Compound & Symmetry & System & Functional & Result \\
\hline
Au2Ag3In2 & C2/m, monoclinic & copper substituting for silver (Cu_Ag) (next to 5 Ag, 4 Au and 3 In), 1-in-12 replacement & r2SCAN & near-Fermi-level density of states (DOS, window half-width ≈ 0.4 eV) 0.252 states/eV per atom \\
Ta2Nb2Cr3 & P3m1, trigonal & - & SCAN & near-Fermi-level density of states (DOS, window half-width ≈ 0.4 eV) 0.877 states/eV per atom \\
NbIrCo4 & F-43m, cubic & nickel substituting for cobalt (Ni_Co), 1-in-16 replacement & PBEsol & near-Fermi-level density of states (DOS, window half-width ≈ 0.4 eV) 1.354 states/eV per atom; spin polarisation of the electronic states near the Fermi level -45.40 %; net magnetic moment of the simulation cell (spin only) 20.27 μ_B; maximum local spin moment 1.367 μ_B \\
RuRhCoAl3 & P3m1, trigonal & - & HSE06 & near-Fermi-level density of states (DOS, window half-width ≈ 0.4 eV) 0.177 states/eV per atom \\
AgPS & Pnma, orthorhombic & - & PBEsol & near-Fermi-level density of states (DOS, window half-width ≈ 0.4 eV) 0.069 states/eV per atom \\
LaPt4CuGa2 & R-3m & - & PBEsol & near-Fermi-level density of states (DOS, window half-width ≈ 0.4 eV) 0.425 states/eV per atom; Voigt–Reuss–Hill shear modulus 38.18 GPa; modulus of elasticity (Hill average) 105.4 GPa; stiffness matrix element C11 233.3 GPa; stiffness matrix element C12 152.4 GPa; stiffness matrix element C13 95.80 GPa \\
Ta4Pt & I4/m, tetragonal & neutral tantalum antisite on the platinum site (Ta_Pt), 25-atom simulation cell & BEEF-vdW & near-Fermi-level density of states (DOS, window half-width ≈ 0.4 eV) 0.796 states/eV per atom \\
MgScAu2 & P63/mmc & - & HSE03 & near-Fermi-level density of states (DOS, window half-width ≈ 0.4 eV) 0.468 states/eV per atom \\